HSE06 gives trigonal Sn₂NbSr₂BaO₉ in #156 (remark: doubtful: a missing or small moment may come from starting with too little spin, or none) a theoretical band gap of 0.00 eV.
HSE06 gives CuInGeS4 in I-4 (+2% biaxial strain in the (100) plane) a theoretical band gap of 2.25 eV.
When TiSi (Pnma) is measured, the band gap is 0 eV (metallic, no gap). rSCAN predicts that orthorhombic titanium monosilicide in #63 has a theoretical band gap of 0.00 eV.
HSE06 gives rhombohedral Sc₃LuO₆ in #148 a theoretical band gap of 5.92 eV.